Calculated properties

| Crystal | Symmetry | Method | Remark | Bulk elastic modulus [GPa] |
|---|---|---|---|---|
| InGaBi2 | C2/m, #12 | SevenNet-0 (machine-learned potential) | - | 34 |
| BaLaAu2Sn2 | P-3m1 | DFT-PBEsol | - | 56 |
| Fe3Co8Pd2 | C2/m | SevenNet-0 (machine-learned potential) | - | 184 |
| ZrTiV4Ge4 | P4/m, #83 | PET-OMat-S (machine-learned potential) | - | 146 |
| ScFe3 | R-3m, #166 | MACE-MPA-0 (machine-learned potential) | - | 120 |
| V5Ga2Si | I4/mcm, #140 | DFT-HSE06 | - | 190 |
| V4CoRu3 | Im-3m, #229 | DFT-PBEsol | - | 259 |
| MgTe | P4_2/mnm, #136 | PET-MAD-S 1.6+D3(BJ) (machine-learned potential) | doubtful: the cell is unstable against strain in DFT | 34 |
| HgZn2SeTe2 | Cm | PET-MAD-S 1.6+D3(BJ) (machine-learned potential) | - | 50 |
| Ta4CoIr3Ge4 | Pm, #6 | PET-OMat-S (machine-learned potential) | - | 224 |
| BeCd4Se2S3 | C2, #5 | DFT-r2SCAN | - | 62 |
| W3Mo2Ni | Amm2, #38 | DFT-PBEsol | - | 285 |
| CaRhIrSn2 | P4/nmm, #129 | MACE-MPA-0 (machine-learned potential) | - | 87 |
| La2YP2 | P4/mbm, #127 | PET-OMAD-S (machine-learned potential) | - | 72 |
| CaMg5Cu2 | Immm, #71 | PET-OMat-S (machine-learned potential) | - | 40 |
| CaAg2GeSi | I4mm, #107 | SevenNet-l3i5 (machine-learned potential) | - | 71 |